Computed values

NaSn4S8 (space group F-43m) was studied in r²SCAN+rVV10, where its bulk modulus K equals 48 GPa.
The (210) surface of HfAu (space group P4/mmm) was studied in r²SCAN, where its surface energy equals 1.7 J/m².
Sr3Ga2O6 (space group #139) was studied in HSEsol, where its magnetic moment per atom equals 0.0 μB per atom.
Within r²SCAN, KPtIn6 (space group #123) is found to have a magnetic moment per atom of 0.0 μB per atom.
Y2O2(O2) (space group #164) was studied in r²SCANh, of the electrons alone, at long wavelengths, where its optical birefringence equals 0.042 and its refractive index (RI) equals 1.887.
Sc5GeTe4 (space group #166) was studied in r²SCAN, where its magnetic moment per atom equals 0.0 μB per atom.
ordered InSb0.75As0.25 (space group #215) was studied in r²SCAN+rVV10, where its magnetic moment per atom equals 0.0 μB per atom.
A (109) slab of Fe4Ni5 (space group #139) was studied in r²SCAN, where its surface energy equals 2.3 J/m².